## tetragonal ordered Mg0.5Zn0.5Te in P-4m2, -3% biaxial strain in the (001) plane
MACE-MPA-0+D3(BJ) (machine-learned potential) results
atomic volume: 30.2 Å³ per atom

## SrMg2Sb2 in C2/m
PBEsol results
compression modulus: 41 GPa

## TlYS2 in R-3m
PBE results
atomic volume: 26.5 Å³ per atom

## hexagonal Be in P6_3/mmc, -1.2% uniaxial strain along [0001]
optB88-vdW results
average DOS within approximately ±0.2 eV of the Fermi level: 0.062 states/eV per atom
Drude plasma energy ħω_p averaged over directions: 5.813 eV
ω_p (basal plane): 6.205 eV
ħω_p,c: 4.935 eV
(ρλ)_avg over directions: 18.38 10⁻¹⁶ Ω m²
ρλ perpendicular to the c-axis: 16.61 10⁻¹⁶ Ω m²